Computed values

N_i near the SiO2/Si3N4 interface, depth 3.1 Å in amorphous Si3N4 measured from interface 1, bonds to 1 N and 2 Si in the +1 charge state and to 3 Si in the -3 state
functional: HSE06
remark: one site in one model; a metastable level; this method missed its lab check; includes rebonding
vertical level above valence band of amorphous Si3N4 (charge -2 to -1): 0.81 eV
relaxation energy after the vertical transition (charge -2 to -1): 2.56 eV
mass-weighted displacement ΔQ between the charge states (-1/-2): 3.6 amu^½ Å